crystal & space group & case & method & remark & result \\
\hline
defect chalcopyrite HgAl$_2$Se$_4$ & - & nitrogen-on-selenium substitution (NSe) & DFT-HSE06 & further charges may be stable & transition level above valence band (0/-1) 0.79 eV; transition level below conduction band (0/-1) 1.62 eV \\
Na$_3$GaB$_4$O$_9$ & P2$_1$/m & (100) facet, Na termination above 2 O, from the bulk band edges & DFT-r2SCAN & - & electron affinity 0.49 eV \\
MnP-type MoAs & Pnma & (001) surface, ending in As over Mo & DFT-r2SCAN & - & tensile surface stress averaged over directions 2.0 N/m \\
pyrite-type MgTe2 & Pa-3 & I on Te's site & r2SCAN+rVV10 with HSE06 band edges & - & zero phonon line (hole capture at charge -1) 1.16 eV; relaxation energy (hole capture at charge -1) 0.27 eV; mean phonon energy (hole capture at charge -1) 19 meV; lower bound on the Huang Rhys factor (hole capture at charge -1) 14.8; classical barrier to nonradiative capture (hole capture at charge -1) 0.71 eV; emission peak if radiative (hole capture at charge -1) 0.88 eV \\
Ni$_5$Zn$_2$Al & I4/mmm & (001) facet, 2 Zn termination above 2 Ni and, on the other side, 2 Ni termination above NiAl & DFT-r2SCAN & - & mean surface energy 2.11 J/m²; mean tensile surface stress averaged over directions 2.3 N/m \\
GaAlSb$_2$ & I-42d & aluminum vacancy (VAl), optimal growth conditions for forming the defect & r2SCAN+rVV10 with HSE06 band edges & further charges may be stable & formation energy with Fermi level in mid gap 1.70 eV \\
α-Ga2O3 & R-3c & interstitial H & DFT-HSE06 & - & transition level above valence band (+1/0) 4.60 eV; transition level below conduction band (+1/0) 0.02 eV \\
Ca0.108Mg0.892O & Fm-3m & random alloy & DFT-HSE06 & - & computed band gap 6.26 eV \\